DFT results

Formula & Symmetry & Method & Magnetic moment [μB/atom] \\
\hline
delafossite AgFeO2 & R-3m, No. 166 & r2SCAN+U & 0.0 \\
TiV6Mn2 & C2/m, No. 12 & r2SCAN meta-GGA & 0.0 \\
anti-ThCr2Si2-type Ce2BiO2 & - & r2SCAN meta-GGA & 0.3 \\
Tl2Mn3Cl8 & C2/m, No. 12 & r2SCAN+U+rVV10 & 0.0 \\
Ca3Mn2O7 & I4/mmm & r2SCAN+U & 0.0 \\
MnSbSe2 & P21/m, No. 11 & r2SCAN+rVV10 & 0.0 \\
Bi2CuPtO6 & P21/c & r2SCAN+U & 0.0 \\
Gd2LuSbO7 & Imma, No. 74 & r2SCAN meta-GGA & 0.0 \\
Y2ZrGaN & P4/mmm, No. 123 & r2SCAN meta-GGA & 0.0 \\
CaCu2V2O8 & P21/c & r2SCAN+U & 0.0 \\
Mg4Co7Sb6 & Im-3m, No. 229 & r2SCAN meta-GGA & 0.0 \\
LiNiTc2O8 & P-3m1, No. 164 & r2SCAN+U & 0.1 \\
La9InAl2 & P4/mmm, No. 123 & r2SCAN meta-GGA & 0.1 \\
ZrMn2P2 & I4/mmm & r2SCAN meta-GGA & 0.0 \\
NbMnPd14 & P4/mmm & r2SCAN meta-GGA & 0.3 \\
CoNi14As & Amm2, No. 38 & r2SCAN meta-GGA & 0.7 \\